Simulation summary

Task: estimate the DFT (r2SCAN) result for F6IrK2Na (I4/m, tetragonal).
Answer: abs(C_Q) for Na 0.384 MHz and highest Na NQR frequency 0.192 MHz

Task: estimate the r2SCAN+rVV10 result for HgLiNaTe2 (C2/m, monoclinic).
Answer: distance to the convex hull 40 meV atom⁻¹, E_coh per atom 2.42 eV/atom, density 5.50 g cm⁻³ and formation energy per atom including spin-orbit coupling -0.728 eV/atom